First-principles data

We ran r²SCAN on a thin film exposing the (001) face of CrRaS2 (about 9 Å thick (on the ordered crystal's own axes)) and found that its density of states within about 0.2 eV of the Fermi level is 0.133 states/eV per atom, its spin polarisation near the Fermi level is 99.97 % and its largest spin moment on one atom is 3.480 μB.